DFT results

4H-carborundum (space group No. 186), point defect Cr_{Si}, 4H polytype, charge -1, spin 3/2, on the quasi-cubic site of Si, about Cs symmetry, nucleus: C with 3 Si at 1.82 to 1.85 Å and 1 Cr at 2.03 Å, 2.03 Å from the atom with the most spin by PBEsol on HSE06 geometries -> isotropic ¹³C hyperfine coupling a -9.10 MHz, axial ¹³C hyperfine coupling b (A∥ = a + 2b) 1.42 MHz, net spin on the atom (in its Voronoi cell) 0.026 electrons